First-principles data

[DFT (PBEsol)] NiSi2 in C2/m: energy of formation = -0.34 eV/atom; vs measured: NiSi2 (Fm-3m): formation enthalpy = -94.2 kJ/mol (298 K)
[r2SCAN+D3(BJ)] InSb3S2Se2Te2 in Cm: energy of formation = -0.35 eV/atom
[r2SCAN meta-GGA] AgLiNaF6 in P-31c: energy of formation = -1.94 eV/atom
[HSE06 hybrid DFT] LiScTi2O6 in R3: energy of formation = -3.22 eV/atom
[MACE-MPA-0 (machine-learned potential)] HgMg4S5 in R-3m: energy of formation = -1.11 eV/atom
[DFT (PBEsol)] LaYMn2CSi2 in Cm: energy of formation = -0.61 eV/atom
[PET-OMAD-S (machine-learned potential)] Al2B5N4As3 in Imm2: energy of formation = -0.26 eV/atom
[DFT (PBEsol)] AlGa2B2As5 in Imm2: energy of formation = -0.09 eV/atom